[r²SCAN] reduced-density amorphous InGaZnO4 (ρ = 4.75 g cm⁻³), O atom (bonded to 2 In and 2 Zn; 3.68 Å from the defect) at an O vacancy holding one H (charge +1; as H on metal; the missing O was bonded to 2 In, 1 Ga and 1 Zn; nearest metals Zn at 2.1 Å, Ga at 2.2 Å, In at 2.6 Å, In at 2.7 Å and Ga at 3.3 Å) (remark: not checked against measurements; a learned potential made the glass; without the cell's charged background, about 0.2 eV higher per unit of positive charge; with the core hole its sign may differ): initial-state O 1s binding-energy shift (relative to its element's mean in the defect-free film) = -0.07 eV, initial-state O 1s binding-energy shift (relative to the same atom without the defect) = 0.12 eV